DFT results

According to harmonic transition-state theory on RPBE//rev-vdW-DF2, CH3N(CH2)CH2CH(CH3)O* -> CH3CH(O)CH2N(CH2)CH2* + H* on δ-Ni2Si(100) with Ni termination, in the b < a < c setting has a log10 of the forward rate constant in s⁻¹ (200 °C) of 6.8, a log10 of the forward rate constant in s⁻¹ (300 °C) of 7.9, a log10 of the forward rate constant in s⁻¹ (400 °C) of 8.7 and a log10 of the backward rate constant in s⁻¹ (300 °C, per site at unit coverages) of 7.9.
At the harmonic transition-state theory on rev-vdW-DF2 level, the decomposition of surface-bound CH3CH2OH to surface-bound CH3CHOH and hydrogen adatom on Cu(111) (remark: this method missed its lab check on barriers) shows a log10 of the forward rate constant in s⁻¹ (200 °C) of 0.2, a log10 of the forward rate constant in s⁻¹ (300 °C) of 2.3, a log10 of the forward rate constant in s⁻¹ (400 °C) of 3.9, a log10 of the backward rate constant in s⁻¹ (300 °C, per site at unit coverages) of 10.0 and a log10 of the reaction probability per collision from the gas (300 °C) of -9.7.
At the harmonic transition-state theory on rev-vdW-DF2 level, CH3Br_ads → CH3_ads + Br_ads on silicon-terminated tetragonal MoSi2(112) (remark: this method missed its lab check on barriers) shows a log10 of the forward rate constant in s⁻¹ (200 °C) of 6.7, a log10 of the forward rate constant in s⁻¹ (300 °C) of 7.6, a log10 of the forward rate constant in s⁻¹ (400 °C) of 8.3, a log10 of the backward rate constant in s⁻¹ (300 °C, per site at unit coverages) of -11.5 and a log10 of the reaction probability per collision from the gas (300 °C) of -3.6.
At the harmonic transition-state theory on optB88-vdW//rev-vdW-DF2 level, the reaction C2H5* → CH3CH* + H* on Si-terminated NbSi2(10-12) (remark: the same calculation in rev-vdW-DF2 missed its lab check on barriers) shows a log10 of the forward rate constant in s⁻¹ (200 °C) of 4.8, a log10 of the forward rate constant in s⁻¹ (300 °C) of 6.2, a log10 of the forward rate constant in s⁻¹ (400 °C) of 7.2 and a log10 of the backward rate constant in s⁻¹ (300 °C, per site at unit coverages) of 6.8.